Computed values

1. dissociation step *CHC(O)CO → *CHCO + *CO on the (100) facet of Ir: harmonic transition-state theory on r²SCAN+rVV10//rev-vdW-DF2 (remark: the same calculation in rev-vdW-DF2 missed its lab check on barriers) base-10 logarithm of the forward reaction rate constant in s⁻¹ at 200 °C 12.7, base-10 logarithm of the forward reaction rate constant in s⁻¹ at 300 °C 12.8, base-10 logarithm of the forward reaction rate constant in s⁻¹ at 400 °C 12.8, common logarithm of the rate constant of the back reaction in s⁻¹ per site, at 300 °C and unit coverages -1.8
2. reaction Co(tmeda)Cl2* → Co(CH3N(CH3)CH2CHN(CH3)CH3)Cl2* + H* on Si-terminated CoSi2(111) precovered with 6.1 I per nm², 1.49 nm² cell, tmeda: tetramethylethylenediamine: harmonic transition-state theory on r²SCAN+rVV10//rev-vdW-DF2 (remark: the same calculation in rev-vdW-DF2 missed its lab check on clean surfaces' barriers; an adsorbed state may be short-lived; the barrier may be too high, as the path starts above the reactants' lowest state; the layer rearranges into a higher form than its reference, and a lower one may exist; the search may have missed a lower arrangement of the layer; may be too fast, as any rise to the separated fragments isn't counted) base-10 logarithm of the forward reaction rate constant in s⁻¹ at 200 °C -8.9, base-10 logarithm of the forward reaction rate constant in s⁻¹ at 300 °C -5.0, base-10 logarithm of the forward reaction rate constant in s⁻¹ at 400 °C -2.3
3. elementary step Al(Me-amd)(CH3)* → Al(CH3)* + Me-amd* on the Al-terminated Ni2Al3(10-11) surface, Me-amd: N,N'-dimethylacetamidinate: harmonic transition-state theory on RPBE//rev-vdW-DF2 base-10 logarithm of the forward reaction rate constant in s⁻¹ at 200 °C 7.5, base-10 logarithm of the forward reaction rate constant in s⁻¹ at 300 °C 8.6, base-10 logarithm of the forward reaction rate constant in s⁻¹ at 400 °C 9.4, common logarithm of the rate constant of the back reaction in s⁻¹ per site, at 300 °C and unit coverages 2.6
4. surface reaction SiH3Cl(ads) → SiH3(ads) + Cl(ads) on Co/Si-terminated CoSi(100) initially covered with CH2CHCH2 at 3.4 per nm², 1.17 nm² cell: harmonic transition-state theory on RPBE//rev-vdW-DF2 (remark: the layer rearranges into a higher form than its reference, and a lower one may exist; it may split as it lands; the reactant is unbound in this method, so this means little) base-10 logarithm of the forward reaction rate constant in s⁻¹ at 200 °C 3.8, base-10 logarithm of the forward reaction rate constant in s⁻¹ at 300 °C 5.3, base-10 logarithm of the forward reaction rate constant in s⁻¹ at 400 °C 6.4
5. surface reaction cyclo[C(CH3)N(CH3)SiN(CH3)](ads) → SiN(C(CH3)(NCH3))(CH3)(ads) on Co(0001): harmonic transition-state theory on optB88-vdW//rev-vdW-DF2 (remark: the same calculation in rev-vdW-DF2 missed its lab check on barriers) base-10 logarithm of the forward reaction rate constant in s⁻¹ at 200 °C 9.2, base-10 logarithm of the forward reaction rate constant in s⁻¹ at 300 °C 9.9, base-10 logarithm of the forward reaction rate constant in s⁻¹ at 400 °C 10.3, decadic logarithm of the backward rate coefficient in s⁻¹ at 300 °C 8.0
6. the reaction Al(N(CH3)2)2(CH3O)* → Al(N(CH3)2)(CH3O)* + N(CH3)2* on Al-terminated D023-ZrAl3(110): harmonic transition-state theory on RPBE//rev-vdW-DF2 base-10 logarithm of the forward reaction rate constant in s⁻¹ at 200 °C 8.1, base-10 logarithm of the forward reaction rate constant in s⁻¹ at 300 °C 9.2, base-10 logarithm of the forward reaction rate constant in s⁻¹ at 400 °C 10.0, common logarithm of the rate constant of the back reaction in s⁻¹ per site, at 300 °C and unit coverages 5.8, log10 of the reactive sticking coefficient at 300 °C 0.0
7. dissociation of Mo(NH3)P(PF3)2* into MoP(PF3)2* and NH3* on Mo/N-terminated β-Mo2N(001): harmonic transition-state theory on optB88-vdW//rev-vdW-DF2 (remark: the same calculation in rev-vdW-DF2 missed its lab check on barriers) base-10 logarithm of the forward reaction rate constant in s⁻¹ at 200 °C 2.0, base-10 logarithm of the forward reaction rate constant in s⁻¹ at 300 °C 3.9, base-10 logarithm of the forward reaction rate constant in s⁻¹ at 400 °C 5.3
8. AlH(CH3)2_ad → AlH(CH3)_ad + CH3_ad on F-precovered Al3Ti(110) (Al-term., 15.0 F_ad/nm²), 1.4 nm² cell: harmonic transition-state theory on rev-vdW-DF2 (remark: this method missed its lab check on clean surfaces' barriers; the surface itself rearranges; an adsorbed state may be short-lived; the layer has a lower arrangement that the search missed; the barrier may be too high, as the path starts above the reactants' lowest state; the saddle has no imaginary mode on a rigid slab; the layer rearranges into a higher form than its reference, and a lower one may exist; may include a further rebuilding of the surface; the saddle is mainly another motion than the bond's breaking) base-10 logarithm of the forward reaction rate constant in s⁻¹ at 200 °C -4.7, base-10 logarithm of the forward reaction rate constant in s⁻¹ at 300 °C -1.8, base-10 logarithm of the forward reaction rate constant in s⁻¹ at 400 °C 0.3